Simulation summary

compound  system  functional  remark  activation barrier (from the adsorbed state) [eV]  transition-state energy (relative to the separated reactants) [eV]  reverse barrier [eV]
hydroxylated α-quartz SiO$_{2}$(10-10) with 7.6 vicinal silanols nm⁻²  etch step (*O)2Si(OH)2 + H2O(g) → (*O)Si(OH)3 + *OH (H2O breaking the Si-O back bond; once the site has reacted with 1 H2O), 1.31 nm² cell  HSE06-D3(BJ)//r2SCAN+rVV10  r2SCAN+rVV10 missed its lab check on barriers; a higher saddle may lie on the way  1.84  1.18  1.15